Simulation summary

| Formula | Space group | System | Theory | Remark | Result |
|---|---|---|---|---|---|
| Na5H4F | C2/m | - | PET-MAD-S 1.6 (machine-learned potential) | - | shear modulus (Hill average) 23.43 GPa; Young's modulus (Hill average) 53.38 GPa; Poisson's ratio (Hill average) 0.139; longitudinal speed of sound in a polycrystal 5.679 km/s; transverse speed of sound in a polycrystal 3.677 km/s; elastic Debye temperature 508.0 K |
| In7P2Sb5 | P1 | S substituting for Sb (site 5 of 5), 1 in 10 | DFT (PBEsol) | doubtful | substitution energy -0.4 eV |
| (100) PdAu surface | Pmma | film thickness 11.7 Å | MS1 | - | calculated band gap 0.0 eV |
| LaRh2B2N | I4/mmm | nitrogen-site sulfur, on 1 of 5 sublattice sites | DFT (r2SCAN) | - | substitution energy 0.9 eV |
| (010) HgIn2PbCl4 surface | C2/m | film thickness 10.8 Å | r2SCAN+SOC | doubtful: it includes the strain energy of another functional's geometry | surface energy 0.2 J/m² |
| ScSbSe3 | P21/m | - | vdW-DF-C09 | - | hole mass (harmonic mean over directions) 0.662 m_e |
| MgZr2In | P4/mmm | Ga substituting for In, 1 in 8 | MACE-MPA-0 (machine-learned potential) | - | substitution energy -0.2 eV |
| LaRu2Sb2 | P4/nmm | neutral lanthanum vacancy, 30-atom cell, chemical potentials of the pure elements | hybrid DFT (HSE06) | doubtful: it includes the strain energy of another functional's geometry | formation energy 4.9 eV |
| (11-20) MgHg3ZnTe5 surface | R3m | film thickness 4.5 Å | WC | - | electron affinity 3.3 eV |
| Mo2GeSi3 | P4mm | (110) surface, 4.6 Å film | DFT (PBEsol) | - | work function 4.3 eV |
| Si2GeSn | Ama2 | - | DFT (r2SCAN) | - | lattice constant a 4.048 Å; lattice constant b 11.61 Å; lattice constant c 8.234 Å |
| Ti5VC2N4 | Cm | titanium-site tungsten (site 4 of 5), on 1 of 15 sublattice sites | DFT (PBEsol) | - | density of states within about 0.4 eV of the Fermi level 0.405 states/eV per atom |
| Mg3Au4Sn | Im-3m | tin-site antimony, on 1 of 4 sublattice sites | DFT (r2SCAN) | - | density of states within about 0.4 eV of the Fermi level 0.269 states/eV per atom |
| (110) AlNbO4 surface | C2/c | film thickness 8.6 Å | DFT (r2SCAN) | - | electron affinity 3.9 eV |
| (100) Pd8Al2Sb surface | C2/m | film thickness 19.8 Å | DFT (PBEsol) | - | surface energy 1.8 J/m² |
| SrAuP | I-4m2 | neutral phosphorus vacancy, 30-atom simulation cell | SOGGA | - | density of states within about 0.4 eV of the Fermi level 0.251 states/eV per atom |